Simulation summary

1. CsGaCl4 (I41/a): optB86b-vdW formation energy -1.69 eV atom⁻¹
2. CoP2O6 (I4122): DFT-PBE formation energy -1.78 eV atom⁻¹
3. Nb2MoO8 (Cm), no spin: DFT (r2SCAN) formation energy -2.57 eV atom⁻¹
4. Zr2WMo3 (R-3m): DFT (r2SCAN) formation energy -0.13 eV atom⁻¹